Calculated properties

formula & functional & remark & adatom hop rate per path along the easy diffusion direction at 25 °C [s⁻¹] & adatom hop rate per path along the easy diffusion direction at 100 °C [s⁻¹] & adatom hop rate per path along the easy diffusion direction at 250 °C [s⁻¹] & adatom hop rate per path along the easy diffusion direction at 400 °C [s⁻¹] \\
\hline
lone Ru adatom on Ru(0001) capped with one pseudomorphic Rh monolayer & transition-state theory on RPBE with r2SCAN+rVV10's prefactor & not checked against measurements; the added element's arrangement is assumed & 6.2e+08 & 3.2e+09 & 2e+10 & 5.6e+10 \\
lone Ru adatom on 1.5% biaxially compressed Cu(110) & transition-state theory on RPBE with r2SCAN+rVV10's prefactor & not checked against measurements; the prefactor is assumed, and may be tenfold off & 3.4e+08 & 2.4e+09 & 2.1e+10 & 7.1e+10 \\